| compound | space group | case | functional | remark | result |
|---|---|---|---|---|---|
| AlN | No. 186 | wurtzite phase, (11-20) biaxial tension, equal in-plane strains, zero stress normal to the plane | DFT (r2SCAN) | - | strain energy at 0.8% biaxial strain 1.8 meV/atom; strain energy at 2% biaxial strain 11.1 meV/atom; strain energy at 4% biaxial strain 44.3 meV/atom; strain energy at 6% biaxial strain 98.5 meV/atom; strain energy at 8% biaxial strain 171.5 meV/atom; strain energy at 10% biaxial strain 261.0 meV/atom |
| CaF2 | No. 225 | fluorite, sheared on the (001) plane in the [100] direction, all other stresses relaxed to zero | DFT (r2SCAN) | past the first instability in r2SCAN | deformation energy (24.5% strain in shear) 88.0 meV/atom; deformation energy (28% strain in shear) 114.4 meV/atom; deformation energy (31.5% strain in shear) 143.5 meV/atom; deformation energy (35% strain in shear) 175.0 meV/atom; deformation energy (38.5% strain in shear) 208.0 meV/atom; deformation energy (42% strain in shear) 241.5 meV/atom |
| Si | No. 227 | ordered alloy with Mg substituting for 1 of 16 Si atoms, F-43m Si15Mg cell, zero net charge, (111)[11-2] shear deformation with all other strains free to relax | DFT (r2SCAN) | - | deformation energy (1.4% strain in shear) 0.4 meV/atom; deformation energy (3.5% strain in shear) 2.5 meV/atom; deformation energy (7% strain in shear) 9.9 meV/atom; deformation energy (10.5% strain in shear) 22.6 meV/atom; deformation energy (14% strain in shear) 40.1 meV/atom; deformation energy (17.5% strain in shear) 61.7 meV/atom |
| GaAs | No. 216 | biaxial tension, ε_xx = ε_yy, σ_zz = 0, z ⊥ (111) | DFT (r2SCAN) | - | strain energy at 0.8% biaxial strain 1.5 meV/atom; strain energy at 2% biaxial strain 9.2 meV/atom; strain energy at 4% biaxial strain 35.1 meV/atom; strain energy at 6% biaxial strain 74.9 meV/atom; strain energy at 8% biaxial strain 126.2 meV/atom; strain energy at 10% biaxial strain 186.7 meV/atom |
| Ta | No. 229 | compressive loading in the [110] direction, uniaxial stress state | DFT (r2SCAN) | - | strain energy at 0.8% compressive strain 0.6 meV/atom; strain energy at 2% compressive strain 4.1 meV/atom; strain energy at 4% compressive strain 16.4 meV/atom; strain energy at 6% compressive strain 35.9 meV/atom; strain energy at 8% compressive strain 59.6 meV/atom; strain energy at 10% compressive strain 88.1 meV/atom |
| CoSi2 | No. 225 | cubic fluorite phase, [100] tensile loading, zero lateral and shear stresses | DFT (r2SCAN) | run without spin, though a magnetic state lies lower at the highest stress; past the first instability in r2SCAN | deformation energy ΔE at 15% strain in tension 90.7 meV/atom; deformation energy ΔE at 17.5% strain in tension 119.3 meV/atom; deformation energy ΔE at 20% strain in tension 151.2 meV/atom; deformation energy ΔE at 22.5% strain in tension 187.3 meV/atom; deformation energy ΔE at 25% strain in tension 227.9 meV/atom; deformation energy ΔE at 27.5% strain in tension 272.7 meV/atom |
| Al | Fm-3m | in uniaxial strain normal to (100), lateral lattice held | DFT (r2SCAN) | past the first instability in r2SCAN | deformation energy ΔE at 24% strain in tension 232.9 meV/atom; deformation energy ΔE at 27% strain in tension 276.4 meV/atom; deformation energy ΔE at 30% strain in tension 320.6 meV/atom; deformation energy ΔE at 33% strain in tension 364.8 meV/atom; deformation energy ΔE at 36% strain in tension 408.2 meV/atom |
| MgO | No. 225 | tensile axis ∥ [111], all other σ_ij = 0 | DFT (r2SCAN) | past the first instability in r2SCAN | deformation energy ΔE at 32.5% strain in tension 871.8 meV/atom; deformation energy ΔE at 35% strain in tension 985.7 meV/atom; deformation energy ΔE at 37.5% strain in tension 1102.5 meV/atom; deformation energy ΔE at 40% strain in tension 1221.4 meV/atom; deformation energy ΔE at 42.5% strain in tension 1341.7 meV/atom; deformation energy ΔE at 45% strain in tension 1463.0 meV/atom |